Simulation summary

compound	space group	case	theory	remark	result
4H-SiC	-	V_Si–B_Si center, h-site Si next to h-site Si, N↑ − N↓ equivalent to 1 μB with defect charge 0 and 0 μB with defect charge -1	DD-r2SCAN + one-dimensional multiphonon theory with HSE06 coupling	the same atoms are lower as another defect; may be a broken-symmetry spin state; the spin is unsure; other routes probably dominate; near or past the s-wave limit, so it only shows fast capture; such values missed their lab check badly, and real capture can be far faster	σp (direct multiphonon, 300 K, q = -1) 3e-15 cm²
m-HfO2	-	V_O–In_Hf center, O site in a shell of 3 Hf, mean radius 2.08 Å, charge states 0 and -1 with net moments of 1 μB and 0 μB respectively	r2SCAN + one-dimensional multiphonon theory with HSE06 coupling	one charge is never the lowest (negative U); one vibration describes it poorly; depends on where the coupling is taken; such values missed their lab check badly, and real capture can be far faster	direct MPE electron capture cross section at 300 K (initial charge 0) 9.9e-16 cm²
low quartz (SiO2)	-	V_O–B_Si center, total magnetic moment 1 μB for q = 0 and 0 μB for q = -1	HISS + one-dimensional multiphonon theory with HSE06 coupling	the pair isn't bound at some charges; one vibration describes it poorly; other routes probably dominate; such values missed their lab check badly, and real capture can be far faster	σp (direct multiphonon, 300 K, q = -1) 1.8e-24 cm²
beta-Si3N4	P6_3/m, #176	point defect Ti_i, total magnetic moment 1 μB for q = -1 and 0 μB for q = -2	HISS + one-dimensional multiphonon theory with HSE06 coupling	one charge is never the lowest (negative U); a lower electronic state was found; such values missed their lab check badly, and real capture can be far faster	direct MPE electron capture cross section at 300 K (initial charge -1) 1.8e-17 cm²
GaN	-	point defect N_i, total magnetic moment 1 μB for q = 0 and 0 μB for q = -1	HSE06 + one-dimensional multiphonon theory	other routes probably dominate; such values missed their lab check badly, and real capture can be far faster	direct MPE electron capture cross section at 300 K (initial charge 0) 1.6e-19 cm²; direct MPE electron capture cross section at 150 K (initial charge 0) 2.4e-19 cm²; direct MPE electron capture cross section at 450 K (initial charge 0) 1.1e-19 cm²; direct multiphonon electron capture coefficient at 300 K for the defect in charge state 0 4.1e-12 cm³/s; local Arrhenius activation energy of the electron-capture cross-section σn at about 300 K, trap charge 0 before capture -0.02 eV; σp (direct multiphonon, 300 K, q = -1) 2.4e-24 cm²
Ge	-	point defect Mn_i, total magnetic moment 5 μB for q = +2 and 4 μB for q = +1	HISS + one-dimensional multiphonon theory with HSE06 coupling	from an extrapolated curve; other routes probably dominate; such values missed their lab check badly, and real capture can be far faster	direct MPE electron capture cross section at 300 K (initial charge +2) 6.3e-19 cm²
cubic In2O3	-	point defect O_i, total magnetic moment 1 μB for q = +1 and 0 μB for q = 0	HISS + one-dimensional multiphonon theory with HSE06 coupling	the host also self-traps holes; near or past the s-wave limit, so it only shows fast capture; such values missed their lab check badly, and real capture can be far faster	σp (direct multiphonon, 300 K, q = 0) 8.7e-15 cm²
ZnGaInO4	P2/m, #10	V_O–Hf_In center, in the cation-ordered cell, at the In site with 6 O nearest neighbours (average bond 2.19 Å) and the O site with 3 In and 1 Zn nearest neighbours (average bond 2.12 Å), spin moment 1 μB for charge +2 and 0 μB for charge +1, with the charge-+2 state metastable	DD-r2SCAN + one-dimensional multiphonon theory with HSE06 coupling	one charge is never the lowest (negative U); the pair isn't bound at some charges; one vibration describes it poorly; from an extrapolated curve; near or past the s-wave limit, so it only shows fast capture; such values missed their lab check badly, and real capture can be far faster	direct MPE electron capture cross section at 300 K (initial charge +2) 7.9e-12 cm²